Calculated properties

Formula	Symmetry	Case	Theory	Remark	Result	experiment
Co2CuSn4	C2/m	-	DFT (PBEsol)	-	density of states within about 0.2 eV of the Fermi level 0.713 states/eV per atom	-
BaAl₂ZrO₆	P2₁/c, No. 14	biaxial ε∥ = +2.4%, (001) plane	r2SCAN meta-GGA	doubtful	hole mass (harmonic mean over directions) 1.771 m_e	-
ZrSe₂	R-3m, No. 166	-	DFT-LDA	-	shear modulus (Hill average) 12.81 GPa; Young's modulus (Hill average) 34.27 GPa; elastic constant C11 112.5 GPa; elastic constant C12 23.64 GPa; elastic constant C13 11.93 GPa	-
HfV₂WO₁₀	P4, No. 75	pressure: 10 GPa	SCAN	doubtful	mean electron effective mass 1.41 electron masses	-
SrOsFeS6	P-31m	-	r2SCAN meta-GGA	-	theoretical band gap 0.00 eV	-
ScNi₄Cu	F-43m, No. 216	-	DFT (PBEsol)	-	density of states within about 0.2 eV of the Fermi level 1.040 states/eV per atom	-
Ba₃ScTi₂O₉	P-3m1, No. 164	cell parameters taken from Ba₃ScMn₂O₉	r2SCAN meta-GGA	-	mean distance to the nearest neighbour 2.120 Å; mean distance from the Ti site to its 6 nearest neighbours 1.954 Å	-
Cs₂ThI₆	Fm-3m, No. 225	-	HSE06 hybrid DFT	-	theoretical band gap 3.85 eV	-
MgNb₂Pt₉	P4/mmm, No. 123	-	SevenNet-l3i5 (machine-learned potential)	-	lowest optical phonon at the zone centre (negative if imaginary) 46.80 cm⁻¹	-
Bi-IV	Cmce	-	optB88-vdW	-	theoretical band gap 0.00 eV	Bi (phase not stated): band gap = 0.8 eV (monolayer, planar honeycomb bonded to SiC(0001), topologically nontrivial gap)
TiTaRu₃Al₃	Pmm2, No. 25	-	OFR2	-	density of states within about 0.2 eV of the Fermi level 0.653 states/eV per atom	-
SrVNiAs₂	I-4m2, No. 119	-	MACE-MPA-0 (machine-learned potential)	-	lowest optical phonon at the zone centre (negative if imaginary) 84.63 cm⁻¹	-
ordered Sn₀.₅Ge₀.₅O₂	I-4m2, No. 119	-	evGW0@r2SCAN	-	theoretical band gap 3.94 eV	-
TiSiO₄	Pmmm, No. 47	-	rigid-ion Morse (force field)	-	bulk modulus 265 GPa	-
β′-TaRu	-	under uniaxial strain of +1.5% in the [001] direction	PET-OMat-S (machine-learned potential)	-	energy relative to the unstrained cell 2.439 meV/atom; uniaxial stress, positive in tension 3.228 GPa	-
MgRh₄In₃	Cmmm, No. 65	-	PET-OMAD-S (machine-learned potential)	without LO-TO splitting	highest zone-center phonon frequency 284 cm⁻¹	-